First-principles data

r2SCAN run on rhombohedral SrTe₅Y₄ (R3̄m) finished: density = 5.844 g/cm³, mean distance to the nearest neighbour = 3.102 Å, lattice constant a = 4.442 Å, lattice constant c = 53.93 Å, mean distance from the Te site to its 6 nearest neighbours = 3.134 Å
r2SCAN run on CaIrO3-type Ga₂O₃ finished: density = 6.714 g/cm³, mean distance to the nearest neighbour = 1.956 Å, lattice constant a = 2.782 Å, lattice constant b = 9.266 Å, lattice constant c = 7.193 Å, mean distance from the Ga site to its first shell of neighbours = 2.108 Å; vs lab value: Ga2O3 (α, R-3c): density = 6.44 g/cm³ (X-ray density)
r2SCAN run on rhombohedral C₆Hf₄Nb₃ (R3̄m) finished: density = 9.912 g/cm³, mean distance to the nearest neighbour = 2.191 Å, lattice constant a = 3.289 Å, lattice constant c = 57.13 Å, mean distance from the Hf site to its first shell of neighbours = 2.154 Å
PBEsol run on CrCo2NiN (P4/mmm) finished: density = 8.038 g/cm³, mean distance to the nearest neighbour = 1.991 Å, lattice constant a = 3.666 Å, lattice constant c = 3.729 Å, mean distance from the Ni site to its 12 nearest neighbours = 2.607 Å
r2SCAN run on Zr3Pd2Ni2Bi2As2 (Pm) finished: density = 9.246 g/cm³, mean distance to the nearest neighbour = 2.579 Å, lattice constant a = 6.866 Å, lattice constant b = 3.958 Å, lattice constant c = 7.756 Å, β of the conventional cell = 93.18 °
r2SCAN run on tetragonal LaMnO₃ (P4/mbm) finished: density = 6.732 g/cm³, mean distance to the nearest neighbour = 2.086 Å, lattice constant a = 5.497 Å, lattice constant c = 3.948 Å, mean distance from the Mn site to its 6 nearest neighbours = 1.976 Å; vs lab value: LaMnO3 (Pnma): density = 6.84 g/cm³
r2SCAN run on monoclinic C₃GeSi₂ (Cm), Cm chemical order, 33% hetero-pairs finished: density = 4.206 g/cm³, mean distance to the nearest neighbour = 1.896 Å, lattice constant a = 31.20 Å, lattice constant b = 3.128 Å, lattice constant c = 5.415 Å, β of the conventional cell = 99.98 °
PBEsol run on rhombohedral Co₂Ni₃Zn₂ (R3m) finished: density = 9.005 g/cm³, mean distance to the nearest neighbour = 2.457 Å, lattice constant a = 2.504 Å, lattice constant c = 43.25 Å, mean distance from the Zn site to its 12 nearest neighbours = 2.579 Å
HSE06 run on rhombohedral Cd₃PbS₂Se₂ (R3m) finished: density = 5.414 g/cm³, mean distance to the nearest neighbour = 2.639 Å, lattice constant a = 4.263 Å, lattice constant c = 44.80 Å, mean distance from the Pb site to its first shell of neighbours = 2.871 Å
r2SCAN run on orthorhombic AgAuNa₂Te₂ (Amm2) finished: density = 6.308 g/cm³, mean distance to the nearest neighbour = 2.933 Å, lattice constant a = 8.327 Å, lattice constant b = 9.398 Å, lattice constant c = 16.31 Å
r2SCAN run on Ga3In3As4Sb2 (P3m1) finished: density = 5.464 g/cm³, mean distance to the nearest neighbour = 2.570 Å, lattice constant a = 4.270 Å, lattice constant c = 21.11 Å, mean distance from the In site to its 4 nearest neighbours = 2.700 Å
PBEsol run on hexagonal BaBiHg (P6₃/mmc) finished: density = 9.004 g/cm³, mean distance to the nearest neighbour = 3.267 Å, lattice constant a = 5.287 Å, lattice constant c = 8.334 Å, mean distance from the Hg site to its 3 nearest neighbours = 3.052 Å
r2SCAN run on Ga3AlBAs5 (R3m) finished: density = 4.911 g/cm³, mean distance to the nearest neighbour = 2.339 Å, lattice constant a = 3.895 Å, lattice constant c = 48.00 Å, mean distance from the As site to its first shell of neighbours = 2.387 Å
PBEsol run on orthorhombic Al₅Co₂IrNi₂ (Amm2) finished: density = 7.801 g/cm³, mean distance to the nearest neighbour = 2.464 Å, lattice constant a = 2.862 Å, lattice constant b = 4.094 Å, lattice constant c = 20.43 Å, mean distance from the Ir site to its 14 nearest neighbours = 2.687 Å
r2SCAN run on trigonal In₂PSb (P3m1) finished: density = 5.236 g/cm³, mean distance to the nearest neighbour = 2.644 Å, lattice constant a = 4.394 Å, lattice constant c = 29.01 Å, mean distance from the In site to its 4 nearest neighbours = 2.704 Å
r2SCAN+rVV10 run on trigonal Nb₂SSeTe₂ (P3m1) finished: density = 6.287 g/cm³, mean distance to the nearest neighbour = 2.626 Å, lattice constant a = 3.547 Å, lattice constant c = 26.76 Å, mean distance from the Nb site to its 6 nearest neighbours = 2.672 Å
r2SCAN run on tetragonal CrRh₉V₂ (P4/mmm) finished: density = 11.09 g/cm³, mean distance to the nearest neighbour = 2.651 Å, lattice constant a = 3.778 Å, lattice constant c = 11.33 Å, mean distance from the Rh site to its 12 nearest neighbours = 2.671 Å
HSE06 run on cubic Mg₂NbO₆Sc (Fm3̄m) finished: density = 3.791 g/cm³, mean distance to the nearest neighbour = 2.118 Å, lattice constant a = 7.910 Å, mean distance from the Mg site to its 12 nearest neighbours = 2.797 Å
HSE06 run on monoclinic IIn₂LiS₃ (Cm) finished: density = 3.934 g/cm³, mean distance to the nearest neighbour = 2.494 Å, lattice constant a = 13.59 Å, lattice constant b = 3.996 Å, lattice constant c = 7.240 Å, β of the conventional cell = 99.22 °
PBEsol run on Li2CdTl (F-43m) finished: density = 7.171 g/cm³, mean distance to the nearest neighbour = 2.919 Å, lattice constant a = 6.741 Å, mean distance from the Tl site to its 8 nearest neighbours = 2.919 Å
r2SCAN run on Ta5Hf2 (I4/mmm) finished: density = 15.53 g/cm³, mean distance to the nearest neighbour = 2.876 Å, lattice constant a = 3.338 Å, lattice constant c = 24.22 Å, mean distance from the Hf site to its 8 nearest neighbours = 3.064 Å
r2SCAN run on orthorhombic CN₂NbZr₃ (Imm2) finished: density = 7.051 g/cm³, mean distance to the nearest neighbour = 2.223 Å, lattice constant a = 4.488 Å, lattice constant b = 4.596 Å, lattice constant c = 9.285 Å, mean distance from the Zr site to its first shell of neighbours = 2.280 Å
PBEsol run on cubic Au₃Cr (Pm3̄m), biaxial ε∥ = +1%, (001) plane finished: density = 16.10 g/cm³, mean distance to the nearest neighbour = 2.850 Å, shortest distance from Cr to its first shell of neighbours = 2.850 Å, longest distance from Cr to its first shell of neighbours = 2.886 Å, strain normal to the (001) plane = -1.534 %
r2SCAN run on rhombohedral NiPt₂Ru₅ (R3̄m) finished: density = 14.00 g/cm³, mean distance to the nearest neighbour = 2.512 Å, lattice constant a = 4.317 Å, lattice constant c = 21.04 Å, mean distance from the Pt site to its 3 nearest neighbours = 2.525 Å
r2SCAN run on monoclinic Cd₅Se₄Te₄Zn₃ (Cm) finished: density = 5.576 g/cm³, mean distance to the nearest neighbour = 2.587 Å, lattice constant a = 15.13 Å, lattice constant b = 8.704 Å, lattice constant c = 7.168 Å, β of the conventional cell = 90.00 °
r2SCAN run on CaAu4Sb2 (R-3m) finished: density = 11.18 g/cm³, mean distance to the nearest neighbour = 2.794 Å, lattice constant a = 4.692 Å, lattice constant c = 25.04 Å, mean distance from the Ca site to its 14 nearest neighbours = 3.378 Å
r2SCAN run on monoclinic AlN₆Sc₄Y (P2/m) finished: density = 4.547 g/cm³, mean distance to the nearest neighbour = 2.220 Å, lattice constant a = 5.543 Å, lattice constant b = 3.194 Å, lattice constant c = 7.833 Å, β of the conventional cell = 90.28 °
HSE06 run on monoclinic Cu₄SSe₃Te₄Y₄ (Pm) finished: density = 5.279 g/cm³, mean distance to the nearest neighbour = 2.677 Å, lattice constant a = 7.370 Å, lattice constant b = 4.257 Å, lattice constant c = 14.15 Å, β of the conventional cell = 100.2 °
r2SCAN+D3(BJ) run on monoclinic S₃Te₅Zr₄ (Cm) finished: density = 5.363 g/cm³, mean distance to the nearest neighbour = 2.693 Å, lattice constant a = 13.34 Å, lattice constant b = 7.695 Å, lattice constant c = 6.636 Å, β of the conventional cell = 92.58 °
r2SCAN run on Nb2CrRu (Fm-3m) finished: density = 9.232 g/cm³, mean distance to the nearest neighbour = 2.705 Å, lattice constant a = 6.247 Å, mean distance from the Nb site to its 8 nearest neighbours = 2.705 Å
PBEsol run on tetragonal FeNi₃ (I4/mmm) (remark: not the ground state; doubtful) finished: density = 9.126 g/cm³, mean distance to the nearest neighbour = 2.460 Å, lattice constant a = 3.487 Å, lattice constant c = 6.940 Å, mean distance from the Ni site to its 12 nearest neighbours = 2.462 Å
r2SCAN run on GaIn3AlN5 (R3m) finished: density = 6.206 g/cm³, mean distance to the nearest neighbour = 2.019 Å, lattice constant a = 3.369 Å, lattice constant c = 41.73 Å, mean distance from the Ga site to its 4 nearest neighbours = 2.009 Å